DFT results

| Compound | Space group | System | Method | Calculated band gap [eV] |
|---|---|---|---|---|
| Pb2Sb2O4BrCl | Amm2 | uniaxial strain ε = +1.6% along [001] | sX-LDA | 2.59 |
| BaSr3O4 | Pm-3m | - | N12-SX | 4.02 |
| ZrTiNb2Si2 | P4mm | - | r2SCAN-L | 0.00 |
| MoPb2 | I4/mcm | - | mBEEF | 0.00 |